{"compound": "TiWO₅", "space_group": "I4mm", "method": "vdW-DF-cx", "ΔEf [eV per atom]": -2.48}
{"compound": "monoclinic Cr₃Te₄", "method": "DFT-PBEsol", "remark": "doubtful: it includes the strain energy of another functional's geometry", "ΔEf [eV per atom]": -0.09}
{"compound": "ZrVSi₄", "space_group": "F222", "method": "DFT-PBE", "remark": "doubtful: it includes the strain energy of another functional's geometry", "ΔEf [eV per atom]": -0.44}
{"compound": "PbNdV₂O₅", "space_group": "P4/mmm", "method": "r2SCAN+rVV10", "remark": "doubtful: it includes the strain energy of another functional's geometry", "ΔEf [eV per atom]": -2.52}